Task: estimate the r2SCAN with half a core hole result for an O atom (neighbours Ga at 1.87 Å (which has 4 O), Ga at 1.92 Å (5 O), Ga at 1.94 Å (4 O), In at 2.62 Å (6 O)) in amorphous In-Ga-Zn oxide (In:Ga:Zn = 1:4:1) (defect-free, quenched sample 2, 1 eV broadening, energy scale calibrated to ZnO's measured peak) (remark: not checked against measurements; a learned potential made the glass).
Answer: height of the only peak in the O K-edge absorption cross-section 1.44 Mb

Task: estimate the PBEsol on HSE06 geometries result for an Al_Si-V_O pair in HfSiO₄ (I4₁/amd) (charge 0, spin 1/2, about Cs symmetry, nucleus: O with 1 Al at 1.72 Å and 2 Hf at 2.11 to 2.13 Å, 1.72 Å from the atom with the most spin).
Answer: ¹⁷O Fermi contact term -31.5 MHz, anisotropic ¹⁷O hyperfine coupling constant b (A∥ = a + 2b) -8.10 MHz and Voronoi spin population of the atom 0.056 electrons

Q: What does r2SCAN on r2SCAN+rVV10 geometries give for the reaction W-O + H2 → W-H + H-O of one molecule with one W-O bond in amorphous WO₃ network (on average for 3 bonds taken as representative) (remark: the same calculation in r2SCAN+rVV10 missed its lab check on reaction energies; a learned potential made the glass; its cells are open ones, with large voids; the search is unsure in glasses with a metal; reducing the cations instead may be far more favourable; at some sites the attacked bond doesn't fully break)?
A: The energy of the product minus that of the free molecule plus the empty glass is 0.85 eV.

Task: estimate the rev-vdW-DF2 result for a single Sb adatom on Si(100)-(2×1), with one H on each dimer atom (unreacted with the surface) (remark: the same calculation in r2SCAN+rVV10 missed its lab check; rests on an intact structure that is metastable against reacting with the surface).
Answer: adatom adsorption energy vs. free atom, sign chosen so that positive means bound 0.49 eV

Q: What does RPBE ΔSCF on r2SCAN+rVV10 geometries give for a surface Co atom (bonded to 9 Co, and to O and C of the adsorbate; 0.1 Å above the adsorbate-free surface's top heavy atom; one of 3 alike) beside intact adsorbed W(CO)6 on bare Co(0001) surface (adsorption density 1.19 nm⁻²) (remark: its lab check passed, but had no case like this; its calibration, in a metal, may not carry over; at best metastable, as a reacted form is lower; about the mean of a spin-split line)?
A: The Co 2p3/2 core-level binding energy relative to EF (calibrated against one experimental peak) is 778.10 eV.

Q: What does LAK ΔSCF on r2SCAN geometries give for the O atom (of those within 4 Å) whose 1s level changes most at an O vacancy holding two H (charge 0) in amorphous In-Ga-Zn oxide (In:Ga:Zn = 5:1:3) (remark: not checked against measurements; a learned potential made the glass; some sites include a lasting rearrangement of the glass)?
A: The avg. ΔBE(O 1s) (6 sites, vs. mean O BE of the defect-free film) is -0.17 eV, the O 1s BE shift vs. the defect-free film's O mean (lowest of 6 sites) is -0.96 eV, the O 1s binding energy minus its mean over O atoms in the defect-free film, highest of 6 sites is 0.40 eV and the 1σ width of the O 1s core-level shift (CLS) distribution for 6 sites is 0.57 eV.

Task: estimate the HSE06-D3(BJ)//r2SCAN+rVV10 result for the reaction O-Sn(OMe)3* + H2O → O-Sn(OH)(OMe)2* + MeOH (co-reactant's ligand exchange; following O-H* + Sn(OMe)4 → O-Sn(OMe)3* + MeOH; the grafted Sn is bonded to one O and one OH of the surface) on hydroxylated rutile SnO2(110), with 4.7 terminal OH and 4.7 bridging OH per nm² (lateral cell size 1.29 nm²) (remark: sensitive to the slab's thickness; the starting surface has a lower form).
Answer: E_LUMO − E_vac of the slab after reaction, with any gaseous byproduct removed -5.16 eV

Task: estimate the transition-state theory on RPBE with PBEsol's prefactor result for a single adatom of Cr at a step of type A (square microfacet) on Pd(111) (remark: the same calculation in r2SCAN+rVV10 missed its lab check on barriers; the slab's magnetism may be an artefact).
Answer: hopping rate per path for step descent at 25 °C 3500 s⁻¹, hopping rate per path for step descent at 100 °C 210000 s⁻¹, hopping rate per path for step descent at 250 °C 2.2e+07 s⁻¹ and hopping rate per path for step descent at 400 °C 2.9e+08 s⁻¹

Q: What does r²SCAN give for a Zr atom (bonded to 4 O at 2.02 to 2.17 Å and 1 N at 2.22 Å; 2.0 Å from the defect's centre; 2.3 Å into the monoclinic ZrO2(010) from the electrode's outer plane) at an O vacancy (2.0 Å into the monoclinic ZrO2(010) from the electrode's outer plane) in a stack of (010)-oriented monoclinic ZrO₂ between two (001)-oriented TiN electrodes (remark: one small model of the interface; the stack has a lower, rebuilt form; the stack's own moments are left out)?
A: The net atomic charge of Zr from Bader analysis of the ground state is 2.29 e and the number of electrons gained by the core-ionized atom in bands within ~1 eV of EF is 0.74.

Q: What does LC-ωPBE-D3(BJ)/SMD//B3LYP-D4 with no outer waters give for the aqueous conversion of [Hg(C6H5N3)(H2O)5]²⁺ (distorted octahedral, singlet, ligand bound by 1 ring N, protonated at ring N) to [Hg(C6H5N3)(H2O)4]²⁺ (square pyramidal, singlet, ligand bound by 1 ring N, protonated at ring N) (balanced by liquid water; ligand, in any protonation state: benzotriazole) (remark: not checked against measurements)?
A: The Gibbs energy change under standard-state conditions at 25 °C is -6.9 kJ mol⁻¹.

Q: What does LAK ΔSCF on r2SCAN geometries give for an O atom (neighbours Ga at 1.90 Å (which has 4 O), Ga at 1.95 Å (5 O), In at 2.07 Å (6 O)) in amorphous mixed oxide of indium, gallium and zinc in the atomic proportions 3:2:1 (defect-free, melt-quenched sample 3) (remark: not checked against measurements; a learned potential made the glass)?
A: The O 1s XPS binding energy shift vs. the mean over O atoms in the defect-free film is -0.43 eV.

Q: What does ωB97M-V/SMD//B3LYP-D4 give for the aqueous cleavage of the Si-O bond of Si(OH)3-OPO(OH)2 (a cluster model of phosphosilicate glass) by HF2⁻ with NH4⁺ (microsolvated by 3 additional H2O, c(preassociated etchant) = 1 mol/L, associative path) (remark: this method missed its lab check; the change with temperature is unreliable)?
A: The ΔG‡ at 80 °C (maximum rise in G from the reactants or any prior minimum) is 34.3 kJ mol⁻¹ and the log10 of the Eyring rate constant per bond (s⁻¹) at 80 °C and 1 M preassociated etchant is 7.8.

Task: estimate the PBE0-D3(BJ)/SMD//B3LYP-D4 with no outer waters and a literature proton hydration energy result for the acid dissociation [Bi(C₂H₅NO₂)(OH)(H₂O)₃]²⁺ ⇌ [Bi(C₂H₄NO₂)(OH)(H₂O)₃]⁺ + H⁺ in water (ligand, in any protonation state: glycinate) (remark: the same calculation in ωB97M-V/SMD missed its lab check; the method's mean absolute error on like measurements is 4.1 log units).
Answer: −log Ka at 25 °C 1.2

Q: What does PBEsol + Kubo-Greenwood give for C atoms randomly occupying interstitial sites in AlTi (P4/mmm) (N_defects/N_sites = 5.9/100, static ions, directional average) (remark: not checked against measurements)?
A: The ρ_res is 44.0 μΩ cm and the residual electrical resistivity normalized by defect concentration is 7.5 μΩ cm per % of sites.

Q: What does spin-polarized r2SCAN+rVV10 on geometries relaxed without spin give for a shorted capacitor of polar (Pca21) Hf0.5Zr0.5O2 (001) on Ti-ended TiN(111) and under Nb-ended NbN(111) (8 cation planes thick, ordered alloy, rock-salt TiN and rock-salt NbN strained to fit the film, abrupt single-domain model, polarization counted from cubic fluorite, polarized away from the top interface) (remark: the same calculation in HSE06 missed its lab check; an electrode reconstructed; the film became distorted at an interface)?
A: The electron barrier Φe at the interface with negative bound polarization charge is 0.99 eV, the electron barrier height for polarization directed toward the interface is 0.39 eV, the hole barrier height for polarization directed away from the interface is 3.59 eV and the EF − EV at the interface that the polarisation points towards is 4.19 eV.

Q: What does LDA give for Na and Ga co-doped wurtzite ZnO (16.7% and 16.7% of cation sites, respectively) (zero external stress, single Zn₃₂Na₈Ga₈O₄₈ SQS cell, concerted ferroelectric switching via layered hexagonal geometry) (remark: the same calculation in r2SCAN+rVV10 missed its lab check; real films switch at far lower fields)?
A: The ideal coercive field from the steepest point of the switching energy profile, forward is 14.7 MV/cm and the intrinsic coercive field for backward switching, from the steepest slope of the energy path is 14.8 MV/cm.

Task: estimate the HSE06 result for near-interface N_O in an a-Al₂O₃/a-InGa₃Zn₂O₈ stack (site in the amorphous InGa₃Zn₂O₈ film, 0.2 Å off interface 1, bonds to 1 aluminum, 1 gallium and 1 zinc) (remark: one site in one model; a nearby site is lower; a lower state of another sort isn't counted; includes a wider rearrangement of the stack; not converged with the cell's size; this method missed its lab check).
Answer: effective U for charge state +3 0.35 eV and effective U for charge state +2 0.67 eV

Q: What does r2SCAN+rVV10 give for the band of the bend of OH bonded to two Al (the 2nd highest in wavenumber of 3 such; one mode per cell) at the reacting site after the step O-H* + (O)2HfCl2* → (O)3HfCl* + HCl (earlier: HfCl4 binds at O-H and loses Cl as HCl, then the grafted group loses Cl as HCl to another O-H) on hydroxylated α-Al₂O₃(0001) surface with 15.3 bridging OH groups per nm² (A_cell = 1.4 nm²) (remark: not checked against measurements; the product may have lower forms)?
A: The IR intensity per cell with the field normal to the surface is 5.1 km/mol.

Task: estimate the r2SCAN on PBEsol geometries result for a random distribution of Cl on the Al sublattice of Al₃Ru₂ (I4/mmm) (defect-to-lattice-site ratio 6.0:100, corresponding to 10% of the aluminum positions).
Answer: Fermi-level DOS per atom 0.20 states/(eV atom)

Q: What does LAK ΔSCF on r2SCAN geometries give for an In atom (neighbours O at 2.06, 2.09, 2.14, 2.16 and 2.40 Å; nearest metal Zn at 3.26 Å; 3.02 Å from the defect) at interstitial H (charge +1; as a hydroxyl; nearest metals Zn at 2.6 Å, In at 2.7 Å, In at 3.0 Å, In at 3.0 Å and In at 3.0 Å) in amorphous mixed oxide of indium, gallium and zinc in the atomic proportions 2:1:1 (remark: not checked against measurements; a learned potential made the glass; includes a lasting rearrangement of the glass; without the cell's charged background, about 0.2 eV higher per unit of positive charge)?
A: The In 3d XPS binding energy shift vs. the mean over In atoms in the defect-free film is 0.08 eV.

Task: estimate the binary-encounter-Bethe (BEB) theory on G0W0 levels//ωB97X-D3(BJ) result for gaseous Ni(CO)3(NH3) (name: amminetricarbonylnickel) (remark: not checked against measurements).
Answer: total electron-impact ionization cross section at 8 eV 0.0974 Å², total electron-impact ionization cross section at 10 eV 0.670 Å², total electron-impact ionization cross section at 12 eV 1.26 Å², total electron-impact ionization cross section at 15 eV 2.16 Å², total electron-impact ionization cross section at 20 eV 4.95 Å² and total electron-impact ionization cross section at 30 eV 9.84 Å²

Task: estimate the RPBE//rev-vdW-DF2 result for the reaction CH2CH* + O* → CH2C* + OH* on Rh(100).
Answer: ΔE‡ from the separately adsorbed reactants 0.88 eV

Q: What does r2SCAN + transition-state theory with a kT/h prefactor give for a regular Si-O bond near the interface of HfO₂/SiO₂ on Si(110) (1.0 Å into the amorphous SiO2 from interface 1, the upper (110) face of Si against SiO2, total charge 0, reaction: among the atoms of Si-O + H2, a step that breaks H-H and forms O-H and Si-H) (remark: one path at one site in one model; a more direct path may be much lower; may include a change elsewhere in the stack; not checked against measurements)?
A: The base-10 logarithm of the reverse rate constant (s⁻¹) including zero-point energy at 125 °C is 8.6 and the base-10 logarithm of the reverse rate constant (s⁻¹) including zero-point energy at 400 °C is 10.6.

Q: What does r²SCAN give for CdSe (F4̄3m) (under [100] uniaxial tensile stress) (remark: past the first instability in r2SCAN)?
A: The transverse strain along [010] at 42.5% tensile strain is -11.7 %, the transverse strain along [010] at 45% tensile strain is -12.2 %, the transverse strain along [010] at 47.5% tensile strain is -13.0 %, the transverse strain along [010] at 50% tensile strain is -13.9 % and the transverse strain along [010] at 52.5% tensile strain is -15.8 %.

Q: What does HSE06 on r2SCAN geometries give for an O atom (bonded to 4 In; 3.96 Å from the defect) at an O vacancy with one H 3.7 Å away (charge -1; as H on metal; the missing O was bonded to 4 In; the metals nearest to the vacant site are Ga at 1.7 Å, In at 1.7 Å, In at 1.8 Å, In at 3.2 Å and Zn at 3.6 Å) in amorphous mixed oxide of indium, gallium and zinc in the atomic proportions 4:1:1 (remark: such values missed their lab check; a learned potential made the glass; it may ionize in a larger cell; metals trap two of the electrons, and in HSE06 such forms are almost never as stable as charge +1)?
A: The ¹⁷O C_Q is 1.88 MHz.

Task: estimate the result of a mean-field microkinetic model on optB88-vdW//rev-vdW-DF2 (worse than guessing on published processes) for W thermal ALD on W(110) with WCl₅ as the precursor and B₂H₆ as the co-reactant (doses: 10 Pa for 2 s then 100 Pa for 10 s, with 5 s purges) (remark: this model missed its lab check).
Answer: upper edge of the ALD window within the scanned range of 50 to 400 °C 400 °C

Q: What does RPBE ΔSCF on r2SCAN+rVV10 geometries give for a C atom (in C3H8N; bonded to 3 H and C) of reacted Zr(NEtMe)4 (split into C9H24N3Zr (on Mo and O) and C3H8N (on Mo)) on Mo(110)-(2×1) with 0.5 ML of O in threefold hollow sites (adsorption density 0.55 nm⁻²) (remark: not checked against measurements; other products may be lower)?
A: The core-level C 1s binding-energy shift (relative to C bonded to 3 H and C in gaseous Zr(NEtMe)4, after adding the adsorbate-free surface's work function) is -0.39 eV.

Q: What does LAK on r2SCAN geometries give for an O atom (bonded to 3 Ga; 3.77 Å from the defect) at an O vacancy holding one H (charge +1; as H on metal; the missing O was bonded to 3 Ga; nearest metals Ga at 1.9 Å, Ga at 2.0 Å, Ga at 2.3 Å, Ga at 3.4 Å and Ga at 3.4 Å) in amorphous oxide of Ga and Zn in the atomic ratio 5:1 (remark: such values missed their lab check; a learned potential made the glass)?
A: The ¹⁷O C_Q is 5.74 MHz.

Task: estimate the PW6B95-D3(BJ)//ωB97X-D3(BJ) result for the gas-phase exchange Al(CH₃)F₂ + Al(CH₃)₃ = 2 Al(CH₃)₂F (remark: not checked against measurements).
Answer: heat of reaction ΔH at 298 K -14.1 kJ mol⁻¹

Q: What does r²SCAN give for a Ta_Hf-Hᵢ pair in baddeleyite-type HfO₂ (most stable configuration of each charge state) (remark: not checked against measurements)?
A: The relaxation volume ΔV_rel of the 0 charge state is -1.8 Å³, the slope of the defect formation energy versus biaxial strain in the (001) plane (tensile positive) for charge state 0 is -14 meV/% and the strain derivative of the defect formation energy under uniaxial tension along [100], charge state 0 is -1 meV/%.

Q: What does HSE06 give for C on Si's site with added F near the interface of nitrided SiO2 on the polar faces of 4H-SiC (3.2 Å into the 4H-SiC from interface 1, the Si face, (0001), of 4H-SiC against nitrided SiO2) (remark: one site in one model; this method missed its lab check)?
A: The Fermi level above the 4H-SiC VBM at which charge states 0 and -1 have equal formation energy is 2.45 eV.

Task: estimate the r2SCAN+rVV10//rev-vdW-DF2 result for the reaction Ni(acac)* → Ni(CH3C(O)CHC(CH2)O)* + H* on Al-terminated Ni2Al3(10-11) (acac: acetylacetonate) (remark: the same calculation in rev-vdW-DF2 missed its lab check; the barrier may be too low, as DFT didn't follow the whole path).
Answer: reaction barrier measured from the adsorbed reactant 0.29 eV